DFT results

At the r2SCAN level, the Σ19 (331)[1-10] symmetric tilt grain boundary in fcc Al shows a shortest Al-Al distance of 2.59 Å.

According to r2SCAN, the Σ9 (114)[1-10] symmetric tilt grain boundary in CsCl-type NiAl has a shortest Al-Al distance of 2.61 Å, a shortest Al-Ni distance of 2.33 Å and a shortest Ni-Ni distance of 2.57 Å.

According to r2SCAN, the Σ3 (110)/(114)[1-10] asymmetric tilt grain boundary in L12 Al3Sc (remark: a lower structure may exist) has a shortest Al-Al distance of 2.71 Å, a shortest Al-Sc distance of 2.78 Å and a shortest Sc-Sc distance of 2.96 Å.